DFT results

hexagonal close-packed argon was studied in r2SCAN+rVV10, where its number of 3p electrons per argon atom in filled states equals 6.0 and its VBM-referenced center of mass of the occupied Ar 3p partial DOS equals -0.59 eV. monoclinic Gd3Fe4CmO12 [Pm] was studied in r2SCAN+U, where its number of 5d electrons per gadolinium atom in filled states equals 1.2, its VBM-referenced center of mass of the occupied Gd 5d partial DOS equals -3.17 eV, its number of 4f electrons per gadolinium atom in filled states equals 7.1, its VBM-referenced center of mass of the occupied Gd 4f partial DOS equals -2.93 eV, its number of 3d electrons per iron atom in filled states equals 5.7 and its VBM-referenced center of mass of the occupied Fe 3d partial DOS equals -5.58 eV.